First-principles data

Q: What does r2SCAN molecular dynamics give for one impact of a neutral 25 eV H atom on bare Si(100), with buckled dimers (p(2×2)) (incident along the normal, on a line that passes 1.79 Å from Si at the top and 0.84 Å from Si 1.4 Å below the top, slab at 0 K) (remark: the pseudopotentials make the closest collision's repulsion too low; one trajectory, not a mean)?
A: The final kinetic energy E$_{k}$ of the atoms left behind after a 62 fs simulation is 5.32 eV, the final ΔE$_{pot}$ (t = 62 fs) is 4.65 eV and the total energy absorbed by the damping that represents the bulk at the final time of 62 fs is 0.05 eV.